Computed values

Formula; Case; Method; Remark; Zr 3d5/2 XPS binding energy referred to the vacuum level of the surface before adsorption and calibrated to a single measured peak [eV]
bare monoclinic ZrO2(-111); "surface Zr atom (bonded to 6 O, and to N of the adsorbate; 1.2 Å below the adsorbate-free surface's top heavy atom) beside reacted trisilylamine (split into SiH3 (on O) and H6NSi2 (on Zr)), coverage 0.75 per nm²"; HSE06 ΔSCF on r2SCAN+rVV10 geometries; "its lab check passed, but had no case like this; its calibration, in a metal, may not carry over; other products may be lower; less sure for a transition metal in a compound"; 186.47